Zn₄TeSe₂S (space group I4̄2m) | r2SCAN | mean onsite force constant of the zinc atoms 96 N/m | mean onsite force constant of the tellurium atoms 140 N/m | mean onsite force constant of the selenium atoms 135 N/m | mean onsite force constant of the sulfur atoms 142 N/m
CaAuAs (space group P6₃/mmc) | r2SCAN | mean onsite force constant of the calcium atoms 51 N/m | mean onsite force constant of the gold atoms 86 N/m | mean onsite force constant of the arsenic atoms 115 N/m
ZnTiF6·6H2O (space group R-3) | r²SCAN+rVV10 | mean onsite force constant of the zinc atoms 166 N/m | mean onsite force constant of the titanium atoms 509 N/m | mean onsite force constant of the oxygen atoms 597 N/m | mean onsite force constant of the hydrogen atoms 278 N/m | mean onsite force constant of the fluorine atoms 123 N/m
FeIn₂AlO₆ (space group R3) | r²SCAN+U | mean onsite force constant of the iron atoms 245 N/m | mean onsite force constant of the indium atoms 274 N/m | mean onsite force constant of the aluminum atoms 264 N/m | mean onsite force constant of the oxygen atoms 212 N/m
CuV₂O₆ (copper metavanadate) (space group P1̄) | r2SCAN | mean onsite force constant of the copper atoms 205 N/m | mean onsite force constant of the vanadium atoms 652 N/m | mean onsite force constant of the oxygen atoms 258 N/m
ZnMoN₂ (space group P6₃/mmc) | r2SCAN | mean onsite force constant of the zinc atoms 103 N/m | mean onsite force constant of the molybdenum atoms 560 N/m | mean onsite force constant of the nitrogen atoms 244 N/m
BaB₁₂H₁₂ (barium dodecahydro-closo-dodecaborate) (space group P31c) | r2SCAN | mean onsite force constant of the barium atoms 70 N/m | mean onsite force constant of the boron atoms 445 N/m | mean onsite force constant of the hydrogen atoms 151 N/m
SnHPO₄ (tin(II) hydrogen phosphate) (space group P2₁/c) | r²SCAN+rVV10 | mean onsite force constant of the tin atoms 125 N/m | mean onsite force constant of the hydrogen atoms 190 N/m | mean onsite force constant of the phosphorus atoms 993 N/m | mean onsite force constant of the oxygen atoms 356 N/m